DFT results

compound & space group & theory & mean atomic volume [Å^3/atom] \\
\hline
Gd2HgPtAl8Ge4 & C2/m & DFT-HSE06 & 20.1 \\